DFT results

Ba2ZrTiO6 (space group P4/mmm) by DFT (r2SCAN) → computed minimum direct band gap 2.716 eV
NiPtCoFe₃ (space group P4mm, tetragonal) by DFT (LDA) → electronic density of states near the Fermi level (within about 0.2 eV) 1.065 states/eV per atom, spin polarization near E_F -72.27 %, largest local spin magnetic moment μ_spin 2.789 μB